formula, system, method, remark, result
In-Zn-O in the amorphous phase (In:Zn at. ratio 1:2), "O atom (bonded to 3 In and 1 Zn; 3.04 Å from the defect) at an O vacancy holding one H (charge -1; as H on metal; the missing O was bonded to 2 In and 2 Zn; nearest metals Zn at 1.9 Å, In at 2.1 Å, Zn at 2.4 Å, In at 2.5 Å and Zn at 2.9 Å)", HSE06 on r2SCAN geometries, "such values missed their lab check; a learned potential made the glass; it may ionize in a larger cell; metals trap two of the electrons, and in HSE06 such forms are almost never as stable as charge +1; includes a lasting rearrangement of the glass", ¹⁷O quadrupolar coupling constant C_Q -3.61 MHz
In-Zn-O in the amorphous phase (In:Zn at. ratio 1:3), "O atom (bonded to 1 In and 3 Zn at 1.91 to 2.17 Å), no defects, quench #7", r2SCAN with semicore states, such values missed their lab check; a learned potential made the glass, ¹⁷O quadrupolar coupling constant C_Q 1.94 MHz
Ga-Zn-O in the amorphous phase (Ga:Zn at. ratio 2:1), "O atom (bonded to 3 Ga at 1.83 to 1.89 Å), no defects, quench #6", LAK on r2SCAN geometries, such values missed their lab check; a learned potential made the glass, ¹⁷O quadrupolar coupling constant C_Q 4.40 MHz
amorphous oxide with a metal composition of In:Ga:Zn = 2:1:3, "O atom (bonded to 1 In and 3 Zn; 3.28 Å from the defect) at an O vacancy holding one H (charge -1; as H on metal; the missing O was bonded to 1 In and 3 Zn; nearest metals In at 1.6 Å, Zn at 2.0 Å, Zn at 2.0 Å, Zn at 2.2 Å and Zn at 3.1 Å)", HSE06 on r2SCAN geometries, "such values missed their lab check; a learned potential made the glass; it may ionize in a larger cell; metals trap two of the electrons, and in HSE06 such forms are almost never as stable as charge +1", ¹⁷O quadrupolar coupling constant C_Q 0.93 MHz
In-Ga-O in the amorphous phase (In:Ga at. ratio 1:2), "O atom (bonded to 3 In and 1 Ga; 3.61 Å from the defect) at interstitial H (charge +1; as a hydroxyl; nearest metals Ga at 2.3 Å, Ga at 2.4 Å, In at 2.5 Å, Ga at 3.0 Å and In at 3.0 Å)", HSE06 on r2SCAN geometries, such values missed their lab check; a learned potential made the glass, ¹⁷O quadrupolar coupling constant C_Q -1.24 MHz
amorphous oxide with a metal composition of In:Ga:Zn = 3:2:1, "O atom (bonded to 1 In and 2 Ga; 2.62 Å from the defect) at interstitial H (charge -1; as H on metal; nearest metals In at 1.8 Å, Ga at 2.0 Å, Zn at 2.0 Å, Ga at 2.8 Å and Ga at 3.1 Å)", DFT (r2SCAN), "such values missed their lab check; a learned potential made the glass; usually not the lowest form at this charge; the sign means little, as η is near 1", ¹⁷O quadrupolar coupling constant C_Q -4.31 MHz; η (EFG) 0.90
In-Ga-O in the amorphous phase (In:Ga at. ratio 2:1), "O atom (bonded to 4 In at 2.11 to 2.22 Å), no defects, quench #5", LAK on r2SCAN geometries, such values missed their lab check; a learned potential made the glass, ¹⁷O quadrupolar coupling constant C_Q -1.23 MHz
amorphous oxide with a metal composition of In:Ga:Zn = 1:4:1, "O atom (bonded to 4 Ga; 3.94 Å from the defect) at an O vacancy holding one H (charge +1; as H on metal; the missing O was bonded to 2 Ga and 1 Zn; nearest metals Ga at 1.7 Å, Ga at 2.2 Å, Zn at 2.7 Å, Ga at 2.9 Å and Ga at 3.5 Å)", DFT (r2SCAN), such values missed their lab check; a learned potential made the glass, ¹⁷O quadrupolar coupling constant C_Q 1.75 MHz; η (EFG) 0.16
Ga-Zn-O in the amorphous phase (Ga:Zn at. ratio 1:5), "O atom (bonded to 1 Ga and 2 Zn; 2.98 Å from the defect) (the higher in coupling of 2 such) at interstitial H (charge -1; as H on metal; nearest metals Zn at 1.7 Å, Zn at 1.8 Å, Zn at 2.8 Å, Zn at 3.3 Å and Zn at 3.4 Å)", DFT (r2SCAN), such values missed their lab check; a learned potential made the glass; usually not the lowest form at this charge, ¹⁷O quadrupolar coupling constant C_Q 5.19 MHz; η (EFG) 0.48
amorphous oxide with a metal composition of In:Ga:Zn = 1:3:2, "O atom (of a hydroxyl; neighbours Ga at 1.86 Å (which has 4 O), Zn at 2.07 Å (5 O); H at 0.969 Å; 0.97 Å from the defect) at interstitial H (charge -1; as a hydroxyl; nearest metals Ga at 2.3 Å, Zn at 2.5 Å, Zn at 3.0 Å, In at 3.2 Å and Zn at 3.4 Å)", LAK on r2SCAN geometries, "such values missed their lab check; a learned potential made the glass; metals trap two of the electrons, and in HSE06 such forms are almost never as stable as charge +1", ¹⁷O quadrupolar coupling constant C_Q 7.47 MHz; η (EFG) 0.89
amorphous oxide with a metal composition of In:Ga:Zn = 2:1:1, "O atom (bonded to 3 In; 2.99 Å from the defect) at an O vacancy holding two H (charge 0; as two H on metals; the missing O was bonded to 3 In; nearest metals In at 1.9 Å, In at 2.1 Å, In at 2.3 Å, In at 3.1 Å and Ga at 3.4 Å)", LAK on r2SCAN geometries, such values missed their lab check; a learned potential made the glass, ¹⁷O quadrupolar coupling constant C_Q 3.83 MHz
Ga-Zn-O in the amorphous phase (Ga:Zn at. ratio 5:1), "O atom (bonded to 3 Ga at 1.85 to 1.95 Å) (the lower in coupling of 2 such), no defects, quench #8", r2SCAN with semicore states, such values missed their lab check; a learned potential made the glass, ¹⁷O quadrupolar coupling constant C_Q 5.15 MHz
amorphous In-Ga oxide (In:Ga = 1:5), "O atom (bonded to 1 In and 2 Ga; 2.83 Å from the defect) at an O vacancy with one H 3.2 Å away (charge -1; as H on metal; the missing O was bonded to 3 Ga; the metals nearest to the vacant site are Ga at 1.6 Å, In at 1.8 Å, Ga at 2.1 Å, Ga at 3.1 Å and Ga at 3.4 Å)", DFT (r2SCAN), "such values missed their lab check; a learned potential made the glass; metals trap two of the electrons, and in HSE06 such forms are almost never as stable as charge +1", ¹⁷O quadrupolar coupling constant C_Q -6.11 MHz; η (EFG) 0.20
amorphous oxide with a metal composition of In:Ga:Zn = 10:1:1, "O atom (bonded to 2 In and 1 Ga; 2.89 Å from the defect) at an O vacancy with one H 2.5 Å away (charge -1; as H on metal; the missing O was bonded to 2 In and 1 Ga; the metals nearest to the vacant site are In at 1.4 Å, Ga at 1.6 Å, In at 2.2 Å, In at 3.2 Å and In at 3.5 Å)", DFT (r2SCAN), "such values missed their lab check; a learned potential made the glass; metals trap two of the electrons, and in HSE06 such forms are almost never as stable as charge +1", ¹⁷O quadrupolar coupling constant C_Q 4.94 MHz; η (EFG) 0.31
amorphous oxide with a metal composition of In:Ga:Zn = 1:2:1, "O atom (bonded to 1 Ga and 2 Zn at 1.82 to 1.93 Å) (the lower in coupling of 2 such), no defects, quench #6", LAK on r2SCAN geometries, such values missed their lab check; a learned potential made the glass, ¹⁷O quadrupolar coupling constant C_Q 4.61 MHz
In-Zn-O in the amorphous phase (In:Zn at. ratio 1:5), "O atom (bonded to 4 Zn at 1.96 to 2.09 Å), no defects, quench #6", r2SCAN with semicore states, such values missed their lab check; a learned potential made the glass, ¹⁷O quadrupolar coupling constant C_Q 2.32 MHz